| compound | symmetry | system | method | remark | result | measured |
|---|---|---|---|---|---|---|
| Ge, doped with 10^19.75 cm⁻³ Ga, grown at 700 °C | - | - | VASP (PBEsol with hybrid band edges) | in holes, at the solubility limit | log10 of the doping limit per cubic centimeter 20.49 | - |
| barium aluminum selenide (BaAl2Se4) | Cccm, #66 | - | r2SCAN meta-GGA | - | high-frequency dielectric constant ε∞ (r2SCAN) 4.68 | - |
| lithium mercury cadmium chloride (Li8HgCd3Cl16) | Pm, #6 | - | r2SCAN+rVV10 | - | ΔHf -1.7 eV/atom | - |
| SiO2: α-quartz with 2 N and 1 O added, structure beb13a | - | - | Our DFT code (PBEsol) | - | energy difference ΔE with respect to the starting configuration -1.13 eV | - |
| Ca2P2S6 | P21/c, #14 | - | HSE06 hybrid DFT | - | calculated band-gap energy 4.2 eV | - |
| Ce2AsN2 | I4/mmm | - | r2SCAN meta-GGA | - | cell volume per atom 19 Å^3/atom | - |
| magnesium gold protactinium oxide (Mg2Au3PaO6) | P6322, #182 | - | r2SCAN meta-GGA | - | calculated band-gap energy 1.9 eV | - |
| cesium yttrium sulfide (CsYS2) | R-3m, #166 | - | r2SCAN meta-GGA | - | volumetric mass density 4.07 g cm⁻³; energy above the lowest-energy combination of other phases -89 meV atom⁻¹; cohesion energy 4.82 eV/atom | - |
| LaNi2In | Pmma | - | r2SCAN meta-GGA | - | net spin moment 0.0 Bohr magnetons per atom | - |
| EuNiSi2 | Cmcm | - | r2SCAN meta-GGA | - | volumetric mass density 6.45 g cm⁻³; energy above the lowest-energy combination of other phases -24 meV atom⁻¹; cohesion energy 4.74 eV/atom; DOS at the Fermi level 0.57 per eV per atom | - |
| NdPt2B2C | I4/mmm, #139 | H interstitial | r2SCAN meta-GGA | 4f moments left out | H binding energy (one added atom) -1.15 eV; effective volume of one added hydrogen atom 2.8 Å^3; difference in total cell magnetic moment (with minus without one interstitial H atom) 0.00 μ_B | - |
| chromium(II) chloride (CrCl2) | P-4m2, #115 | - | r2SCAN+rVV10 | the magnetic order is undecided | net spin moment 1.3 Bohr magnetons per atom | - |
| Cs2ZnO2 | Ibam | - | DFT (PBEsol) | - | cell volume per atom 22 Å^3/atom | - |
| 2H-molybdenum disulfide | - | - | r2SCAN+rVV10 | - | volumetric mass density 4.90 g cm⁻³; energy above the lowest-energy combination of other phases -259 meV atom⁻¹; cohesion energy 5.04 eV/atom | density = 4.92 g/cm³ (molybdenite), cohesive energy = 1488.1 kJ/mol (molybdenite-2H, 298 K, enthalpy of atomisation from thermochemical data) |
| cesium potassium copper silicide (CsKCu4Si2) | P63/mmc, #194 | - | r2SCAN+rVV10 | - | cell volume per atom 23 Å^3/atom | - |
| K-Ag compound KAg2 | P63/mmc, #194 | (0001)-oriented surface | r2SCAN meta-GGA | - | work function 2.3 eV | - |